DFT results

Within HSE06, Rb2K2BeP2 (R-3m) is found to have a maximum phonon frequency at Γ (simulation cell) of 868.9 cm-1.